| Formula | Symmetry | System | Theory | Remark | Result |
|---|---|---|---|---|---|
| bare Nb(110) | - | ordered monolayer of the carboxylic acid C11H5F17O2 (R-COOH → RCOO* + ½ H2, R = 1H,1H,2H,2H-perfluorodecyl), 3.72 molecules per nm², 2 per cell | rev-vdW-DF2 | not checked against measurements | work function of the uncoated surface 4.68 eV |
| α-AlF3(01-12) (CN = 5 site) | - | ligand transfer F* + AlCl(CH3)2 → Cl* + AlF(CH3)2, which hands Cl to a top Al atom (originally bonded to 5 F; already with 1 Cl in place of as many F), in-plane supercell area: 1.92 nm2 | RPBE//r²SCAN+rVV10 | not checked against measurements; other bonds change too; the ligand ends on another atom | reaction energy (from the most strongly bound state found to the separated products) 1.57 eV |
| gas-phase dissociation MgCp(SiH3)⁺ → MgCp⁺ + SiH3 | - | - | ωB97M-V//ωB97X-D3(BJ) | not checked against measurements | dissociation energy at 0 K 0.88 eV |
| monoclinic HfO2 | P21/c | Cd on Hf's site, charge -1, spin 1/2, about C1 symmetry, nucleus: O with 2 Hf at 2.08 to 2.13 Å, 1 O at 2.39 Å and 1 Cd at 2.46 Å, with the most spin | r²SCAN on HSE06 geometries | this charge is never the stable one | quadrupole coupling eQVzz/h of ¹⁷O -11.3 MHz; net spin on the atom (in its Voronoi cell) 0.629 electrons |
| In-As bond breaking by acid hydrolysis (H3O⁺, aqueous) in the In(OH)2(H2O)-AsH2 cluster model of InAs | - | 3 extra explicit H2O, [etchant] = 1 M, hydrolysis pathway | PBE0-D3(BJ)/SMD//B3LYP-D4 | this method missed its lab check; includes the metal's uptake of water; the metal may hold too few waters | Gibbs energy of the product complex relative to the separated reactants (25 °C) 22.1 kJ/mol |
| atomic O on the (100) facet of CoSi terminated by both Co and Si, precovered with 3.4 CO per square nanometre | - | periodic surface cell of 1.17 square nanometres | r²SCAN+rVV10//rev-vdW-DF2 | the same calculation in rev-vdW-DF2 missed its lab check on clean surfaces; the energy of spin polarization is rev-vdW-DF2's; the slab's lower magnetic state isn't used | formation energy (against H2O(g) and H2(g)) -0.50 eV; change in adsorption energy from the clean surface (positive if weaker) -0.04 eV |
| α-cristobalite SiO2(101) with single silanols (one OH per surface Si) at 4.9 per nm² | - | reaction O-Mn(EtCp)* + H2 → O-MnH* + EtCpH (co-reactant's ligand exchange; following O-H* + Mn(EtCp)2 → O-Mn(EtCp)* + EtCpH; the grafted Mn is bonded to one O and one OH of the surface), 1.63 nm² simulation cell | transition-state theory on RPBE//r²SCAN+rVV10 | r2SCAN+rVV10 missed its lab check on barriers | log10 of the rate of crossing the barrier in s⁻¹ (from the gas at 1 Torr, per free site, 100 °C) -11.4; log10 of the rate of crossing the barrier in s⁻¹ (from the gas at 1 Torr, per free site, 200 °C) -8.2; log10 of the rate of crossing the barrier in s⁻¹ (from the gas at 1 Torr, per free site, 300 °C) -6.1; log10 of the rate of crossing the barrier in s⁻¹ (from the gas at 1 Torr, per free site, 400 °C) -4.6 |
| I loss from adsorbed ScI3 to give ScI2* and I* on the Al/Sc termination of Al3Sc(111) after preadsorption of 5.2 C2H5/nm² | - | periodic surface cell of 1.16 square nanometres | harmonic transition-state theory on r²SCAN+rVV10//rev-vdW-DF2 | the same calculation in rev-vdW-DF2 missed its lab check on clean surfaces' barriers; the layer rearranges into a higher form than its reference, and a lower one may exist; getting through the layer probably has a higher barrier; only an estimate, as no saddle converged; may be too fast, as any rise to the separated fragments isn't counted | log10 of the forward rate constant in s⁻¹ (200 °C) 0.4; log10 of the forward rate constant in s⁻¹ (300 °C) 2.5; log10 of the forward rate constant in s⁻¹ (400 °C) 3.9; log10 of the reaction probability per collision from the gas (300 °C, if the layer doesn't block it) -2.9 |
| reaction of TaCl4I with HI to form TaCl3I2 and HCl in the gas phase | - | - | r²SCAN-D4//ωB97X-D3(BJ) | the same calculation in ωB97M-V missed its lab check on activation energies | activation enthalpy at 298 K (from separated reactants, singlet path) 16.0 kJ/mol |
| diamond (carbon) | - | substitutional mercury impurity, charge -1, spin 1/2, about C3v symmetry, nucleus: C with 4 C at 1.54 to 1.57 Å, 4.7 Å from the atom with the most spin, mean of 3 alike | HSE06 | - | isotropic ¹³C hyperfine coupling a 7.75 MHz; axial ¹³C hyperfine coupling b (A∥ = a + 2b) 0.63 MHz; net spin on the atom (in its Voronoi cell) 0.006 electrons; net s spin on the atom (in its PAW sphere) 0.001 electrons; net p spin on the atom (in its PAW sphere) 0.002 electrons |
| wurtzite AlN | P63mc | C on N's site next to a vacancy of Al, net spin 1 μB at charge +1 and 0 μB at charge 0, in a metastable form at charge +1 | HSE06 | it has rearranged away from the named sites; one charge is never the lowest (negative U); the same atoms are lower as another defect; such energies were too low in their lab check | vertical emission energy if radiative (electron capture at charge +1) 2.60 eV; vertical photoionization energy (electron release from charge 0) 4.39 eV; vertical emission energy if radiative (hole capture at charge 0) 1.21 eV; vertical photoionization energy (hole release from charge +1) 3.00 eV |
| O vacancy with added N near the amorphous HfO2/amorphous SiO2 interface | - | distance from interface 1 into the amorphous SiO2: 1.5 Å | HSE06 | one site in one model; shallow levels aren't counted | stable charge with the Fermi level at the VBM of amorphous HfO2 1 e; stable charge with the Fermi level at the CBM of amorphous HfO2 -1 e |
| c-silicon | - | defect pair of nickel at an interstitial site and a substitutional indium impurity, minimum-energy configuration at every charge state | DD-r²SCAN | - | relaxation volume (charge +1, Fermi level at the valence band top) 17.0 Å³; relaxation volume (charge +1, Fermi level at the conduction band bottom) 14.3 Å³; slope of the formation energy with tensile biaxial strain in the (001) plane (charge +1, Fermi level at the valence band top, minimum over orientations) -175 meV/%; slope of the formation energy with tensile biaxial strain in the (001) plane (charge +1, Fermi level at the valence band top, maximum over orientations) -49 meV/%; slope of the formation energy with tensile strain under uniaxial stress along [110] (charge +1, Fermi level at the valence band top, minimum over orientations) -111 meV/%; slope of the formation energy with tensile strain under uniaxial stress along [110] (charge +1, Fermi level at the valence band top, maximum over orientations) 65 meV/% |
| 4H-SiC (11-20), clean | - | C atom (bonded to H and 2 C, and to Si of the surface) of intact adsorbed pyridine, surface concentration Γ = 0.93 nm⁻² | r²SCAN ΔSCF on r²SCAN+rVV10 geometries | not checked against measurements | core-level C 1s binding-energy shift (relative to C bonded to H and 2 C in gaseous pyridine, 1.39 and 1.39 Å from its heavy neighbours) -1.53 eV; initial-state part of the C 1s shift (relative to C bonded to H and 2 C in gaseous pyridine, 1.39 and 1.39 Å from its heavy neighbours) 0.33 eV; final-state (screening) part of the C 1s shift (relative to C bonded to H and 2 C in gaseous pyridine, 1.39 and 1.39 Å from its heavy neighbours) -1.86 eV |
| a-In–Ga–Zn–O with cation ratio In:Ga:Zn = 2:1:1 | - | O atom (bonded to 3 In and 1 Ga at 1.93 to 2.22 Å), quenched sample no. 8, free of defects | LAK on r²SCAN geometries | such values missed their lab check; a learned potential made the glass | quadrupole coupling C_Q of ¹⁷O -2.00 MHz |
| bare (110) facet of InP | - | etch step XeF2(g) → 2 F (each on 1 In) + Xe (near the surface, with no covalent bond to it) (XeF2 breaking its Xe-F bond), in-plane supercell area: 1.47 nm2 | r²SCAN+rVV10 | - | F-Xe distance at the transition state (a bond that the reaction breaks) 2.36 Å; lower bound on the transition state's imaginary frequency 151 cm-1 |